Computed values

With r2SCAN+rVV10, we obtain for antipolar o-Hf0.5Zr0.5O2 (Pbca) with 6.25% of cation sites occupied by Sr and 12.5% by Nb (fully relaxed Hf13Zr13Nb4Sr2O64 supercell, one special quasi-random structure) a cell volume per cation of 33.57 Å3. With ωB97M-V//ωB97X-D3(BJ), we obtain for the gas-phase ion-pair formation e⁻ + PMe2(NiPr2) → PMe(NiPr2)⁺ + CH3⁻ + e⁻ (remark: not checked against measurements) a thermochemical threshold at 0 K of 8.83 eV. With r2SCAN, we obtain for the zinc oxide ZnO in P6_3mc (wurtzite, uniaxial strain perpendicular to the (0001) plane, in-plane lattice parameters fixed) a min. phonon freq. (12% tensile strain, small-supercell q-points, excl. Γ acoustic modes, imaginary if < 0) of 2.21 THz. With HSE06, we obtain for a nearest-neighbor W(Hf)–V(O) pair in monoclinic HfO2 in P2_1/c (3-fold Hf-coordinated O site, mean distance 2.08 Å, total magnetic moment 2 μB for q = 0 and 3 μB for q = -1, metastable configuration for q = 0) (remark: the host also self-traps holes; such values missed their lab check) a 0 K emission peak width (FWHM) for capture of a VBM hole by the -1 charge state of 0.53 eV. With HSE06 on r2SCAN+rVV10 geometries, we obtain for the zinc-blende phase of Al0.75Sc0.25N in which silicon substitutes for 2.08% of the cations and carbon for 2.08% of the anions (fully relaxed Al35Sc12SiCN47 supercell, one special quasi-random structure) (remark: not checked against measurements) an energy difference from the wurtzite phase, E − E_wurtzite of 98.5 meV per formula unit. Calculations on layered hexagonal phase of AlN containing magnesium at 8.33% and hafnium at 8.33% of the cation sites, constrained to stay flat (film constrained in plane to the (0001) net of the wurtzite phase, equibiaxial strain +3%, alloy modeled by one Al40Mg4Hf4N48 SQS) with PBEsol (remark: not checked against measurements) yield a film energy relative to the wurtzite-type film of 105.8 meV per formula unit. Calculations on an O atom (bonded to 1 In and 2 Ga; 3.18 Å from the defect) at an O vacancy holding one H (charge -1; as H on metal; the missing O was bonded to 1 In and 3 Ga; nearest metals In at 1.5 Å, Ga at 1.7 Å, Ga at 2.1 Å, Ga at 2.7 Å and Ga at 3.0 Å) in indium gallium oxide (amorphous, 1 In per 1 Ga) with r2SCAN (remark: such values missed their lab check; a learned potential made the glass; metals trap two of the electrons, and in HSE06 such forms are almost never as stable as charge +1; includes a lasting rearrangement of the glass) yield a C_Q(¹⁷O) of 4.67 MHz and an electric-field-gradient (EFG) asymmetry η of 0.53. Calculations on Rh(CH2CHCH2)3 adsorbed on Rh(211) precovered with 7.3 CO per nm² (1.78 nm² cell) with rev-vdW-DF2 (remark: an adsorbed state may be short-lived) yield a q_Bader(ads) of 0.29 e, a Δφ on adsorption of -0.74 eV and a wavenumber of the stiffest harmonic adsorbate mode of 3132 cm^-1.